[r2SCAN] amorphous InGaZnO₄ with a low mass density of 5.53 g cm⁻³, O atom (bonded to 1 In, 1 Ga and 1 Zn; to 1 In, 1 Ga and 2 Zn without the defect; 2.23 Å from the defect) at an O vacancy (charge 0; the missing O was bonded to 1 In, 2 Ga and 1 Zn; nearest metals Ga at 1.7 Å, Zn at 1.8 Å, In at 2.4 Å, Ga at 2.5 Å and Ga at 3.4 Å) (remark: not checked against measurements; a learned potential made the glass; with the core hole its sign may differ): O 1s XPS binding energy shift (initial-state approximation) referenced to the mean of all O sites in the defect-free film = -0.33 eV, O 1s binding energy shift in the initial-state approximation, relative to the same atom without the defect = -0.17 eV
[r2SCAN] amorphous mixed oxide of indium, gallium and zinc in the atomic proportions 3:1:1, O atom (bonded to 3 In; 3.82 Å from the defect) at an O vacancy holding one H (charge +1; as H on metal; the missing O was bonded to 2 In and 1 Zn; nearest metals In at 1.8 Å, Zn at 1.9 Å, In at 2.1 Å, In at 3.3 Å and Zn at 3.4 Å) (remark: not checked against measurements; a learned potential made the glass; includes a lasting rearrangement of the glass; without the cell's charged background, about 0.2 eV higher per unit of positive charge; with the core hole its sign may differ): O 1s XPS binding energy shift (initial-state approximation) referenced to the mean of all O sites in the defect-free film = -0.36 eV, O 1s binding energy shift in the initial-state approximation, relative to the same atom without the defect = 0.17 eV
[r2SCAN] amorphous mixed oxide of indium, gallium and zinc in the atomic proportions 5:1:6, O atom (bonded to 1 Ga and 3 Zn; 3.54 Å from the defect) at an O vacancy (charge +2; the missing O was bonded to 2 In and 2 Zn; nearest metals In at 2.2 Å, Zn at 2.2 Å, Zn at 2.2 Å, In at 2.3 Å and Zn at 3.6 Å) (remark: not checked against measurements; a learned potential made the glass; includes a lasting rearrangement of the glass; without the cell's charged background, about 0.2 eV higher per unit of positive charge; with the core hole its sign may differ): O 1s XPS binding energy shift (initial-state approximation) referenced to the mean of all O sites in the defect-free film = 0.15 eV, O 1s binding energy shift in the initial-state approximation, relative to the same atom without the defect = 0.00 eV
[r2SCAN] non-crystalline Ga₂O₃, O atom (bonded to 3 Ga; 3.21 Å from the defect) at interstitial H (charge +1; as a hydroxyl; nearest metals Ga at 2.3 Å, Ga at 2.4 Å, Ga at 2.5 Å, Ga at 2.7 Å and Ga at 3.1 Å) (remark: not checked against measurements; a learned potential made the glass; without the cell's charged background, about 0.2 eV higher per unit of positive charge; with the core hole its sign may differ): O 1s XPS binding energy shift (initial-state approximation) referenced to the mean of all O sites in the defect-free film = -0.17 eV, O 1s binding energy shift in the initial-state approximation, relative to the same atom without the defect = 0.46 eV